DFT results

1. BeSe<sub>2</sub>Te<sub>3</sub>Zn<sub>4</sub> (Cm): SevenNet-l3i5 (machine-learned potential) Voigt–Reuss–Hill shear modulus 21.48 GPa, VRH Young's modulus 56.00 GPa, Poisson's ratio (Voigt–Reuss–Hill average) 0.303, longitudinal wave velocity of the polycrystalline aggregate 3.820 km s⁻¹, polycrystalline transverse sound velocity 2.029 km s⁻¹, Θ<sub>D</sub> (elastic) 228.4 K
2. AuBGeO<sub>4</sub> (I-4): DFT (PBEsol) Voigt–Reuss–Hill shear modulus 12.60 GPa, VRH Young's modulus 36.65 GPa, second-order elastic constant C<sub>11</sub> 185.5 GPa, second-order elastic constant C<sub>12</sub> 105.2 GPa, second-order elastic constant C<sub>13</sub> 118.8 GPa
3. Ba<sub>4</sub>BiO<sub>10</sub>P<sub>3</sub> (P1): DFT (PBEsol) Voigt–Reuss–Hill shear modulus 22.56 GPa, VRH Young's modulus 59.69 GPa, Poisson's ratio (Voigt–Reuss–Hill average) 0.323, longitudinal wave velocity of the polycrystalline aggregate 3.988 km s⁻¹, polycrystalline transverse sound velocity 2.041 km s⁻¹, Θ<sub>D</sub> (elastic) 263.6 K
4. GeSiN2O (Cc): DFT (r2SCAN) Voigt–Reuss–Hill shear modulus 81.92 GPa, VRH Young's modulus 194.8 GPa, Poisson's ratio (Voigt–Reuss–Hill average) 0.189, longitudinal wave velocity of the polycrystalline aggregate 7.545 km s⁻¹, polycrystalline transverse sound velocity 4.672 km s⁻¹
5. Pb4SnTe5 (I4/mmm): GFN1-xTB (tight binding) Voigt–Reuss–Hill shear modulus 50.27 GPa, VRH Young's modulus 128.6 GPa, second-order elastic constant C<sub>11</sub> 169.6 GPa, second-order elastic constant C<sub>12</sub> 140.3 GPa, second-order elastic constant C<sub>13</sub> -17.41 GPa, second-order elastic constant C<sub>33</sub> 324.4 GPa
6. As<sub>4</sub>BeCdSn<sub>2</sub> (I-42m): MACE-MPA-0 (machine-learned potential) Voigt–Reuss–Hill shear modulus 22.03 GPa, VRH Young's modulus 58.66 GPa, second-order elastic constant C<sub>11</sub> 80.18 GPa, second-order elastic constant C<sub>12</sub> 48.99 GPa, second-order elastic constant C<sub>13</sub> 48.22 GPa, second-order elastic constant C<sub>33</sub> 71.41 GPa
7. BaHPZn (P3m1): MACE-MPA-0+D3(BJ) (machine-learned potential) Voigt–Reuss–Hill shear modulus 36.08 GPa, VRH Young's modulus 89.61 GPa, second-order elastic constant C<sub>11</sub> 120.1 GPa, second-order elastic constant C<sub>12</sub> 46.75 GPa, second-order elastic constant C<sub>13</sub> 31.43 GPa, second-order elastic constant C<sub>33</sub> 77.91 GPa
8. InAl2P2Sb (Cm): DFT-LDA Voigt–Reuss–Hill shear modulus 36.72 GPa, VRH Young's modulus 94.11 GPa, Poisson's ratio (Voigt–Reuss–Hill average) 0.281, Vickers hardness H<sub>V</sub> from an empirical formula 5.545 GPa, longitudinal wave velocity of the polycrystalline aggregate 5.446 km s⁻¹